Compound & Symmetry & System & Method & Remark & Result \\
\hline
clean (-111) face of ZrO2 in the monoclinic phase & - & F atom (bonded to S, and to Zr of the surface) of intact adsorbed SF6, coverage = 0.75/nm2 & HSE06 ΔSCF on r²SCAN+rVV10 geometries & not checked against measurements; less sure, as electrons probably drifted into a level that the hole pulls down & core-level F 1s binding-energy shift (relative to F bonded to S in gaseous SF6) -0.73 eV \\
bare W(110) & - & F atom (in F4W; bonded to W, and to W of the surface; F-W 1.98 Å, F-surface W 2.27 Å; one of 2 alike) of the adsorbed product of the step WF5* → WF4* + F* (earlier: WF6 dissociates at its bond to F), coverage 0.88 per nm² & PBEsol ΔSCF on r²SCAN+rVV10 geometries & not checked against measurements; the product may have lower forms & core-level F 1s binding-energy shift (relative to F bonded to W in gaseous WF6, after adding the adsorbate-free surface's work function) -3.46 eV \\
α-CaF2 & - & Na_{Ca}–La_{Ca} complex, charge 0, atom: F with 3 Ca at 2.40 Å and 1 La at 2.41 Å, 2.4 Å from the defect & PBEsol ΔSCF on r²SCAN geometries & such values missed their lab check, which had only other elements & core-level F 1s binding-energy shift (relative to the perfect crystal) 0.47 eV \\
Si(100)-(2×1), with one H on each dimer atom & - & F atom (bonded to Ta; F-Ta 1.87 Å; one of 4 alike) of intact adsorbed TaF5, coverage 0.85 per nm² & HSE06 ΔSCF on r²SCAN+rVV10 geometries & not checked against measurements; less sure, as electrons probably drifted into a level that the hole pulls down & core-level F 1s binding-energy shift (relative to F bonded to Ta in gaseous TaF5, a mean over 5 such atoms) -2.52 eV \\
zircon (ZrSiO4) & - & Vac_{Zr}–F_{O} complex, charge -1, atom: F with 1 Si at 1.62 Å and 1 Zr at 2.45 Å, part of the defect & HSE06 ΔSCF on r²SCAN geometries & such values missed their lab check, which had only other elements & core-level F 1s binding-energy shift (relative to F on O's site at charge +1) -1.71 eV \\
hexagonal La2O3 & P-3m1 & F on O's site next to Ge on La's site, charge 0, on the O site with 4 La at 2.37 to 2.45 Å, atom: F with 3 La at 2.46 to 2.50 Å, 3 O at 2.81 to 3.09 Å and 1 Ge at 3.05 Å, part of the defect & PBEsol ΔSCF on r²SCAN geometries & such values missed their lab check, which had only other elements & core-level F 1s binding-energy shift (relative to F on O's site at charge +1) -0.55 eV \\
OH-terminated amorphous HfO2 (6.7 OH nm⁻²) & - & F atom (bonded to 2 Hf of the surface) of reacted ClF3 (split into ClF (with no bond to the surface) and 2 × F (on Hf)), coverage = 0.84/nm2 & PBEsol ΔSCF on r²SCAN+rVV10 geometries & not checked against measurements; one small patch, and a learned potential made the glass; other products may be lower & core-level F 1s binding-energy shift (relative to F bonded to Cl in gaseous ClF3, a mean over 3 such atoms) -4.30 eV \\
OH/H-terminated Si0.5Ge0.5(100) (OH on Si and H on Ge of each dimer, alternating sides along the row) & - & F atom (bonded to Si of the surface; F-surface Si 1.63 Å) of reacted SF6 (split into F4S (with no bond to the surface) and 2 × F (on Si)), coverage = 0.82/nm2 & PBEsol ΔSCF on r²SCAN+rVV10 geometries & not checked against measurements; one random arrangement of the alloy; other products may be lower & core-level F 1s binding-energy shift (relative to F bonded to S in gaseous SF6) -4.66 eV \\
α-cristobalite SiO2(101) with 4.9 single silanols per nm² & - & F atom (bonded to Nb; accepting an H bond from O; one of 4 alike) of intact adsorbed NbF5, coverage 0.61 per nm² & PBEsol ΔSCF on r²SCAN+rVV10 geometries & not checked against measurements & core-level F 1s binding-energy shift (relative to F bonded to Nb in gaseous NbF5, a mean over 5 such atoms) -1.50 eV \\
adsorbate-free In2O3(111) in the bixbyite structure & - & F atom (bonded to 2 In of the surface) of reacted SiF4 (split into F3Si (on O) and F (on In)), coverage = 0.56/nm2 & r²SCAN ΔSCF on r²SCAN+rVV10 geometries & not checked against measurements; other products may be lower & core-level F 1s binding-energy shift (relative to F bonded to Si in gaseous SiF4) -5.88 eV; initial-state part of the F 1s shift (relative to F bonded to Si in gaseous SiF4) -2.77 eV; final-state (screening) part of the F 1s shift (relative to F bonded to Si in gaseous SiF4) -3.11 eV \\
bare GaN(10-10) surface & - & F atom (in C5HF6O2; bonded to C, and to Ga of the surface) of reacted hexafluoroacetylacetone (enol) (split into C5HF6O2 (on Ga and N) and H (on N)), coverage = 1.01/nm2 & HSE06 ΔSCF on r²SCAN+rVV10 geometries & not checked against measurements; other products may be lower & core-level F 1s binding-energy shift (relative to F bonded to C in gaseous Hhfac, a mean over 3 such atoms) -2.03 eV \\
bare, unpassivated NiSi(010) (space group No. 62, Pnma setting, b shortest) & - & F atom (in F4Ta; bonded to Ta; one of 3 alike) of reacted TaF5 (split into F4Ta (on Si) and F (on Si)), coverage = 0.89/nm2 & RPBE ΔSCF on r²SCAN+rVV10 geometries & not checked against measurements; the thin slab distorts; the surface is metastable, as it has a lower form; other products may be lower & core-level F 1s binding-energy shift (relative to F bonded to Ta in gaseous TaF5, a mean over 5 such atoms, after adding the adsorbate-free surface's work function) -3.25 eV \\
pristine (10-10)-oriented slab of wurtzite-phase ZnO & - & F atom (in C5HF6O2; bonded to C; one of 6 alike) of reacted hexafluoroacetylacetone (enol) (split into C5HF6O2 (on Zn) and H (on O)), coverage = 0.75/nm2 & r²SCAN ΔSCF on r²SCAN+rVV10 geometries & not checked against measurements; other products may be lower & core-level F 1s binding-energy shift (relative to F bonded to C in gaseous Hhfac, a mean over 6 such atoms) -1.45 eV; initial-state part of the F 1s shift (relative to F bonded to C in gaseous Hhfac, a mean over 6 such atoms) -0.28 eV; final-state (screening) part of the F 1s shift (relative to F bonded to C in gaseous Hhfac, a mean over 6 such atoms) -1.17 eV \\
clean (0001)-oriented α-Al2O3 surface & - & F atom (bonded to C) of intact adsorbed CH2F2, coverage = 0.73/nm2 & r²SCAN ΔSCF on r²SCAN+rVV10 geometries & not checked against measurements & core-level F 1s binding-energy shift (relative to F bonded to C in gaseous CH2F2) 0.21 eV; initial-state part of the F 1s shift (relative to F bonded to C in gaseous CH2F2) 1.18 eV; final-state (screening) part of the F 1s shift (relative to F bonded to C in gaseous CH2F2) -0.97 eV \\
α-quartz GeO2 & P3121 & Al on Ge's site next to F on O's site, charge 0, atom: F with 1 Ge at 1.82 Å and 1 Al at 1.87 Å, part of the defect & r²SCAN ΔSCF & such values missed their lab check, which had only other elements & core-level F 1s binding-energy shift (relative to F on O's site at charge +1) -0.62 eV; initial-state part of the F 1s shift (relative to F on O's site at charge +1) -1.01 eV; final-state (screening) part of the F 1s shift (relative to F on O's site at charge +1) 0.39 eV \\
wurtzite BeO & - & F_{O}–B_{Be} complex, charge 0, atom: F with 3 Be at 1.66 to 1.72 Å, part of the defect & HSE06 ΔSCF on r²SCAN geometries & such values missed their lab check, which had only other elements & core-level F 1s binding-energy shift (relative to F on O's site at charge +1) -1.07 eV \\
hydrogen-passivated Ge(100)-2×1 surface with a single H on every dimer atom & - & F atom (bonded to Ge of the surface; 0.7 Å above the adsorbate-free surface's top heavy atom) of reacted ClF3 (split into ClF (on H) and 2 × F (on Ge)), coverage = 0.78/nm2 & r²SCAN ΔSCF on r²SCAN+rVV10 geometries & not checked against measurements; other products may be lower & core-level F 1s binding-energy shift (relative to F bonded to Cl in gaseous ClF3, a mean over 3 such atoms) -4.06 eV; initial-state part of the F 1s shift (relative to F bonded to Cl in gaseous ClF3, a mean over 3 such atoms) -1.95 eV; final-state (screening) part of the F 1s shift (relative to F bonded to Cl in gaseous ClF3, a mean over 3 such atoms) -2.11 eV \\
adsorbate-free Mo (110) facet & - & F atom (bonded to 3 Mo of the surface; one of 2 alike) of reacted hexafluorobutadiene (split into C4F4 (on Mo) and 2 × F (on Mo)), coverage = 0.89/nm2 & r²SCAN ΔSCF on r²SCAN+rVV10 geometries & not checked against measurements; other products may be lower & core-level F 1s binding-energy shift (relative to F bonded to C in gaseous C4F6, a weighted mean over 6 such atoms, after adding the adsorbate-free surface's work function) -5.03 eV; initial-state part of the F 1s shift (relative to F bonded to C in gaseous C4F6, a weighted mean over 6 such atoms, after adding the adsorbate-free surface's work function) -1.11 eV; final-state (screening) part of the F 1s shift (relative to F bonded to C in gaseous C4F6, a weighted mean over 6 such atoms, after adding the adsorbate-free surface's work function) -3.92 eV \\
Ru(0001), with a quarter layer of O in hcp hollows (2×2) & - & F atom (bonded to Ta, and to Ru of the surface) of intact adsorbed TaF5, coverage 0.99 per nm² & r²SCAN ΔSCF on r²SCAN+rVV10 geometries & not checked against measurements & core-level F 1s binding-energy shift (relative to F bonded to Ta in gaseous TaF5, a mean over 5 such atoms, after adding the adsorbate-free surface's work function) -3.32 eV; initial-state part of the F 1s shift (relative to F bonded to Ta in gaseous TaF5, a mean over 5 such atoms, after adding the adsorbate-free surface's work function) -0.64 eV; final-state (screening) part of the F 1s shift (relative to F bonded to Ta in gaseous TaF5, a mean over 5 such atoms, after adding the adsorbate-free surface's work function) -2.68 eV \\
4H-SiC & - & complex formed by a fluorine interstitial defect and a vanadium atom occupying a silicon lattice site, 4H polytype, charge 0, on the Si site with 4 C at 1.89 to 1.90 Å, atom: F with 2 Si at 1.88 Å, 1 V at 1.90 Å and 6 C at 2.26 to 2.31 Å, part of the defect & r²SCAN ΔSCF & such values missed their lab check, which had only other elements & core-level F 1s binding-energy shift (relative to F on C's site at charge +1) -2.33 eV; initial-state part of the F 1s shift (relative to F on C's site at charge +1) -2.20 eV; final-state (screening) part of the F 1s shift (relative to F on C's site at charge +1) -0.13 eV \\
adsorbate-free β-Ga2O3(010) & - & F atom (in F5W; bonded to W; F-W 1.86 Å) of reacted WF6 (split into F5W (on Ga and O) and F (on Ga)), coverage = 0.73/nm2 & PBEsol ΔSCF on r²SCAN+rVV10 geometries & not checked against measurements; the surface is metastable, as it has a lower form; other products may be lower; less sure, as electrons probably drifted into a level that the hole pulls down & core-level F 1s binding-energy shift (relative to F bonded to W in gaseous WF6) -2.69 eV \\
bare β-Si3N4(0001) & - & F atom (in F3W; bonded to W, and to Si of the surface) of the adsorbed product of the step WF5* → WF4* + F* (earlier: WF6 dissociates at its bond to F), coverage 0.67 per nm² & PBEsol ΔSCF on r²SCAN+rVV10 geometries & not checked against measurements; the surface is metastable, as it has a lower form; the product may have lower forms & core-level F 1s binding-energy shift (relative to F bonded to W in gaseous WF6) -1.20 eV \\
adsorbate-free Ir (111) facet & - & F atom (bonded to C; one of 6 alike) of intact adsorbed hexafluorobutadiene, coverage = 0.98/nm2 & PBEsol ΔSCF on r²SCAN+rVV10 geometries & not checked against measurements & core-level F 1s binding-energy shift (relative to F bonded to C in gaseous C4F6, a mean over 6 such atoms, after adding the adsorbate-free surface's work function) -3.48 eV \\
bare anatase TiO2(101) & - & F atom (bonded to Cl) of intact adsorbed ClF3, coverage 0.86 per nm² & HSE06 ΔSCF on r²SCAN+rVV10 geometries & not checked against measurements; at best metastable, as a reacted form is lower; less sure, as electrons probably drifted into a level that the hole pulls down & core-level F 1s binding-energy shift (relative to F bonded to Cl in gaseous ClF3, 1.61 Å from its heavy neighbour) -4.04 eV \\